## adsorbed B2H6 on the clean (001) surface of C54-TiSi2, molecularly adsorbed at 0.64 per nm²
rev-vdW-DF2 results
remark: the thin slab distorts; the surface is metastable, as it has a lower form; at best metastable, as a reacted form is lower in r2SCAN+rVV10
d_min(B_ads-Ti_surf): 2.37 Å